oxygen on the (0001) face of cobalt subjected to +4% strain by r2SCAN (VASP, free layers: 2, k points: 12, layers: 4) → adsorption energy of oxygen at a coverage of 1/4 ML -2.93 eV, differential O adsorption energy from 1/4 to 1/2 ML -2.16 eV, incremental adsorption energy of O from 1/2 to 1 ML coverage -1.29 eV, work-function change Δφ at 1/4 monolayer 0.51 eV
oxygen chemisorbed on a one-atom-thick osmium overlayer on the (111) face of iridium by the mean of r2SCAN and BEEF-vdW → adsorption energy of oxygen at a coverage of 1/4 ML -2.52 eV, work-function change Δφ at 1/4 monolayer -0.0080 eV, E(swapped) − E(unswapped) for the top two layers under oxygen 0.047 eV atom⁻¹
O/Cu(111) adsorption system by BEEF-vdW (VASP) → adsorption energy of oxygen at a coverage of 1/4 ML -1.40 eV, differential O adsorption energy from 1/4 to 1/2 ML -0.0686 eV, incremental adsorption energy of O from 1/2 to 1 ML coverage 1.26 eV, work-function change Δφ at 1/4 monolayer 1.1 eV, O–surface stretching frequency at 1/4 ML 443 1/cm
O-covered Al–Fe–Al(111) surface under a strain of -4.9% by PET-MAD (a learned potential) → adsorption energy of oxygen at a coverage of 1/4 ML -5.49 eV, differential O adsorption energy from 1/4 to 1/2 ML -5.26 eV, incremental adsorption energy of O from 1/2 to 1 ML coverage -5.52 eV, O–surface stretching frequency at 1/4 ML 427 1/cm
oxygen chemisorbed on a one-atom-thick ruthenium overlayer on the (111) face of gold by RPA (GPAW) → adsorption energy of oxygen at a coverage of 1/4 ML -3.75 eV, differential O adsorption energy from 1/4 to 1/2 ML -3.12 eV, incremental adsorption energy of O from 1/2 to 1 ML coverage -2.55 eV
O$_{ads}$ on Ir/Pd(111) capped with one monolayer of Re (strain = -3.5%) by the mean of r2SCAN and BEEF-vdW → adsorption energy of oxygen at a coverage of 1/4 ML -3.18 eV, differential O adsorption energy from 1/4 to 1/2 ML -3.12 eV, incremental adsorption energy of O from 1/2 to 1 ML coverage -2.84 eV, O–surface stretching frequency at 1/4 ML 557 1/cm, E(swapped) − E(unswapped) for the top two layers under oxygen 0.61 eV atom⁻¹
atomic oxygen on the Mo monolayer supported on Pd(111) at a strain of +1.5% by PET-MAD (a learned potential) → adsorption energy of oxygen at a coverage of 1/4 ML -5.37 eV, differential O adsorption energy from 1/4 to 1/2 ML -5.35 eV, incremental adsorption energy of O from 1/2 to 1 ML coverage -4.64 eV, O–surface stretching frequency at 1/4 ML 475 1/cm
oxygen on Al(111) at -4% strain by PET-MAD (a learned potential) → adsorption energy of oxygen at a coverage of 1/4 ML -5.36 eV, differential O adsorption energy from 1/4 to 1/2 ML -5.40 eV, incremental adsorption energy of O from 1/2 to 1 ML coverage -5.63 eV, O–surface stretching frequency at 1/4 ML 438 1/cm
O$_{ads}$ on Ir/Pt(111) capped with one monolayer of W (strain = +0.6%) by r2SCAN (VASP, four layers) → adsorption energy of oxygen at a coverage of 1/4 ML -4.44 eV, work-function change Δφ at 1/4 monolayer -0.37 eV
atomic oxygen on the Be monolayer supported on Co(0001) at a strain of -1% by r2SCAN (VASP) → adsorption energy of oxygen at a coverage of 1/4 ML -4.47 eV, differential O adsorption energy from 1/4 to 1/2 ML -5.21 eV, incremental adsorption energy of O from 1/2 to 1 ML coverage -4.93 eV
atomic oxygen on the Re monolayer supported on Pt(111) at a strain of +8.3% by PET-MAD (a learned potential) → adsorption energy of oxygen at a coverage of 1/4 ML -6.47 eV, differential O adsorption energy from 1/4 to 1/2 ML -5.05 eV, incremental adsorption energy of O from 1/2 to 1 ML coverage -2.80 eV, O–surface stretching frequency at 1/4 ML 388 1/cm
O-covered V–Rh–V(110) surface under a strain of -4.8% by PET-MAD (a learned potential) → adsorption energy of oxygen at a coverage of 1/4 ML -6.31 eV, differential O adsorption energy from 1/4 to 1/2 ML -5.58 eV, incremental adsorption energy of O from 1/2 to 1 ML coverage -4.10 eV, O–surface stretching frequency at 1/4 ML 547 1/cm